Calculated properties

PBE0 predicts that FeMnCuO4 in P4_122, #91 has an enthalpy of formation of -1.53 eV per atom.

r²SCAN gives VSc2N3 in Immm, #71 an enthalpy of formation of -1.85 eV per atom.

r²SCAN gives PtMn3 in P6_3/mmc, #194 an enthalpy of formation of -0.46 eV per atom.

r²SCAN gives Ni3ScH in P6_3/mmc, #194 an enthalpy of formation of -0.34 eV per atom.

PBEsol gives polar orthorhombic zirconia an enthalpy of formation of -3.50 eV per atom. Experiment gives ZrO2 (phase not stated) a formation enthalpy of -259 kcal/mol (298 K).

r²SCAN gives HfCu2O5 in Imm2, #44 an enthalpy of formation of -1.60 eV per atom.

r²SCAN gives V8CuO20 in C2, #5 an enthalpy of formation of -2.38 eV per atom.

r2SCAN+rVV10 predicts that BiRhRuO6 in Cc has an enthalpy of formation of -1.14 eV per atom.

r2SCAN+rVV10 gives R-niobium pentoxide an enthalpy of formation of -2.90 eV per atom. Experimentally, Nb2O5 (phase not stated) has a formation enthalpy of -462.96 kcal/mol, or -2.868 eV/atom (298 K).

r²SCAN gives Ba4CoS5 in P21/c an enthalpy of formation of -2.03 eV per atom.

r2SCAN+rVV10 gives Bi2GaAgNa2 in P3m1, #156 an enthalpy of formation of -0.21 eV per atom.

r²SCAN predicts that Rh2Sb in Pnma, #62 has an enthalpy of formation of -0.36 eV per atom.